Calculated properties

* α-Al2O3 in R-3c, Ga on Al's site next to La on Al's site, charge +2, spin 1, about C1 symmetry, nucleus: O with 2 Al at 1.89 to 1.94 Å, 1 Ga at 1.94 Å, 1 O at 2.17 Å and 1 La at 2.23 Å, 2.17 Å from the atom with the most spin: r2SCAN on HSE06 geometries ¹⁷O NQCC -3.45 MHz, spin-up minus spin-down electron count in the atom's Voronoi cell 0.277 electrons
* atomic F surface species on the Al-terminated (100) face of NiAl: rev-vdW-DF2 (remark: this method missed its lab check on binding energies) Gibbs adsorption energy within the harmonic approximation at 200 °C and 10 Pa -5.04 eV, Gibbs adsorption energy within the harmonic approximation at 300 °C and 10 Pa -4.84 eV, Gibbs adsorption energy within the harmonic approximation at 400 °C and 10 Pa -4.64 eV
* Mo in Im-3m, ordered alloy with sulfur at a site fraction x = 1/16 on the molybdenum sublattice, charge-neutral Mo15S cell with P4mm symmetry, under [100] uniaxial tensile stress, remaining stresses zero: r²SCAN (remark: the cell distorts with no load, and only one orientation of that was followed) lateral strain ε_lat parallel to [010] at 1% axial extension -0.2 %, lateral strain ε_lat parallel to [010] at 2.5% axial extension -0.6 %, lateral strain ε_lat parallel to [010] at 5% axial extension -1.2 %, lateral strain ε_lat parallel to [010] at 7.5% axial extension -1.7 %, lateral strain ε_lat parallel to [010] at 10% axial extension -2.3 %, lateral strain ε_lat parallel to [010] at 12.5% axial extension -2.9 %
* thermal ALD of Ir on Ir(100) from Ir(CH2CHCH2)(CO)3, then O2, then H2, doses: 10 Pa for 2 s then 100 Pa for 10 s then 100 Pa for 10 s, with 5 s purges: a mean-field microkinetic model on r2SCAN+rVV10//rev-vdW-DF2 (worse than guessing on published processes) (remark: this model missed its lab check; the precursor already loosens a ligand as it lands; the model has no sink for the precursor's carbon, so any that stays limits growth) lower limit of the ALD temperature window (scanned from 50 to 400 °C) 50 °C
* atomic Cl adsorbed on Si-terminated tetragonal WSi2(112) precovered with 4.8 CH3 per nm², cell cross-section 1.24 nm^2: rev-vdW-DF2 (remark: this method missed its lab check on clean surfaces) adsorbate binding energy (negative = attractive) -2.86 eV, ΔE_ads relative to the clean surface (positive = weaker adsorption) 0.96 eV
* cubic Y2O3 in Ia-3, Si on Y's site next to a vacancy of O, charge -1, on the Y site with 6 O at 2.25 to 2.33 Å, atom: Si with 2 O at 1.73 Å and 2 Y at 2.96 to 2.99 Å, part of the defect: r2SCAN ΔSCF (remark: such values missed their lab check; the frozen core may make Si's shifts 10 to 20% too large) Si 2p core-level binding energy shift relative to substitutional Si on the Y site in charge state +1 -3.09 eV, Si 2p initial-state CLS vs. Si_Y (q = +1) -1.80 eV, final-state contribution to the Si 2p core-level shift relative to Si on the Y site in charge state +1 -1.29 eV
* Cu diffusion along the Σ11 (113)[1-10] symmetric tilt grain boundary in fcc Rh: RPBE (remark: the same calculation in r2SCAN missed its lab check) activation energy for diffusion along [1-10] (including any defect formation energy) 2.22 eV, activation energy for diffusion along [33-2] (including any defect formation energy) 2.85 eV, activation energy difference relative to bulk diffusion, along the easiest direction -0.99 eV, activation enthalpy of s·δ·D_gb relative to volume diffusion, lowest-energy direction -1.11 eV
* O vacancy with added H near the interface of monoclinic HfO2(001) on amorphous SiO2, at a depth of 5.9 Å in monoclinic HfO2 from interface 1: HSE (remark: one site in one model; shallow levels aren't counted; the passivant doesn't stay bonded at the defect; includes a wider rearrangement of the stack; its depth differs with its charge) stable charge state with the Fermi level at the VBM of monoclinic HfO2 3 e, lowest-energy charge state with E_F at the CBM of monoclinic HfO2 -1 e
* loss of one H atom from adsorbed CH3NH2 to the Al/Ru-terminated RuAl(110) surface, leaving CH3NH* and H*: harmonic transition-state theory on RPBE//rev-vdW-DF2 decadic logarithm of the forward rate coefficient in s⁻¹ at 200 °C 0.6, decadic logarithm of the forward rate coefficient in s⁻¹ at 300 °C 2.7, decadic logarithm of the forward rate coefficient in s⁻¹ at 400 °C 4.2, log10(k_rev/s⁻¹) at 300 °C, per site at unit coverages 1.8, log₁₀ of the surface reaction probability per collision from the gas phase at 300 °C -9.1
* GaN(0001), with three Cl for every four top Ga atoms, etch step *GaCl + *N + HF(g) + H2O(g) → *GaCl-F + *N-H + H2O(g), where F is shared with Ga and Ga (HF splitting its H-F bond over GaCl and N, with H2O as the proton's relay), at a site where one N atom starts bonded to Ga at 1.93, Ga at 1.94, Ga at 1.95, Ga at 1.98 Å, 1.05 nm² cell: rev-vdW-DF2//r2SCAN+rVV10 (remark: not checked against measurements; a higher saddle may lie on the way; other bonds change too; the polar slab has an unscreened field; the product isn't quite the equation's; the saddle covers only a later part of the step; the saddle covers only part of the step) reverse barrier from the adsorbed products 0.92 eV
* A-La2O3, V(La)-Ge(La) complex, charge -1, spin 1/2, about C1 symmetry, nucleus: La with 7 O at 2.33 to 2.73 Å, 2.59 Å from the atom with the most spin: PBEsol on HSE06 geometries (remark: this charge is never the stable one) spin-up minus spin-down electron count in the atom's Voronoi cell 0.011 electrons
* α-cristobalite SiO2(101) slab bearing 4.9 single silanols (≡Si-OH) per square nanometer of surface, band of the O-H stretch of weakly hydrogen-bonded OH bonded to Si (2 modes per cell) at the reacting site before the step O-MoCl4* + BEt3 → O-MoEtCl3* + BEt2Cl (earlier: MoCl5 binds at O-H and loses Cl as HCl), supercell cross-section 1.6 nm²: r2SCAN+rVV10 (remark: such values missed their lab check in r2SCAN+rVV10; rough for a hydrogen-bonded group) band position with Morse anharmonic correction 3469 cm^-1